Simulation summary

Compound  Symmetry  System  Functional  Remark  Result
TiMn2Ga3  -  (100) surface slab, about 8 Å thick ({110} on the underlying tetragonal axes), with Zn for the outermost Ga  DFT-PBEsol  doubtful  density of states within about 0.2 eV of the Fermi level 0.849 states/eV per atom; spin polarisation near the Fermi level -16.70 %; largest spin moment on one atom 3.307 μB
Sc3Ru2Co(010) surface  Cmmm, #65  13.3 Å film  DFT (r2SCAN)  -  density of states within about 0.2 eV of the Fermi level 0.601 states/eV per atom
RuCo4Ni  Amm2  -  DFT (r2SCAN)  -  density of states within about 0.2 eV of the Fermi level 0.860 states/eV per atom; spin polarisation near the Fermi level -43.68 %; largest spin moment on one atom 1.991 μB
U2Fe2Sn(100) surface  P4/mbm, #127  7.2 Å film  DFT (LDA)  -  density of states within about 0.2 eV of the Fermi level 1.924 states/eV per atom; spin polarisation near the Fermi level 15.80 %